Calculated properties

BaCaBiSbO6 in R3 | r²SCAN+D3(BJ)-ATM | static dielectric constant ε_0 22.9
BaZnTe2O7 in Ama2 | r2SCAN (remark: without LO-TO splitting) | ω_max(Γ) 787 1/cm
Zn4Sn2TeSe5 in C2/m, No. 12 | PBEsol (remark: without LO-TO splitting) | ω_max(Γ) 173 1/cm
SiC2O4 in C2/c | rev-vdW-DF2 | computed minimum direct band gap 1.747 eV
CdIn2SnO6 in R3, No. 146, -1.5% uniaxial strain along [1-100] | r2SCAN | lowest ω_opt(Γ) (< 0 if imaginary) 106.2 1/cm | mean electronic dielectric constant ε_∞ 4.416 | mean long-wavelength refractive index 2.101
Cs2NaMoF6 in Fm-3m | CHGNet 0.3.0 (machine-learned potential) | average volume per atom 18.6 Å³/atom
HfNbC in Fmmm, No. 69 | PBEsol | formation energy -0.24 eV/atom
Be2SnPbP4 in I-4 | r2SCAN | effective mass of electrons 0.31 m_e
Co4CuAgAl2 in Cmmm, No. 65, +4.5% biaxial strain in the (001) plane | optB88-vdW | magnetic moment 0.54 μB/atom
Sc2RhPd in P4/mmm, No. 123 | r²SCAN-L | DOS within ~0.2 eV of E_F 0.561 states/eV per atom | average Fermi velocity 5.031 10⁵ m/s
In4Al3P6Sb in Cm, +3% shear strain between [001] and [010] | PBEsol+D3(BJ) | computed band gap 0.92 eV
AuC2N3 in Cmcm, No. 63, +2.4% biaxial strain in the (001) plane | HSE06+D3 | largest Au–ligand distance in the first coordination shell 1.952 Å | perpendicular strain ε_⊥ along the (001) normal -0.427 %